- amorphous InGaZnO4 of low density (5.53 g/cm³), O atom (neighbours Ga at 1.84 Å (which has 4 O), In at 2.10 Å (4 O), In at 2.14 Å (4 O); 3.48 Å from the defect) at an O vacancy (charge 0; the missing O was bonded to 3 In and 1 Zn; nearest metals In at 1.7 Å, Zn at 2.0 Å, In at 2.5 Å, In at 2.9 Å and In at 2.9 Å), 1 eV broadening, energy scale calibrated to ZnO's measured peak: LAK with a full core hole on r2SCAN geometries (remark: not checked against measurements; a learned potential made the glass) absolute height of the 1st of 4 peaks in the oxygen K-edge absorption spectrum 0.90 Mb, O K-edge absorption cross section at the 2nd of 4 peaks 0.55 Mb, O K-edge absorption cross section at the 3rd of 4 peaks 0.45 Mb, σ_abs at the 4th of 4 O K-edge maxima 0.35 Mb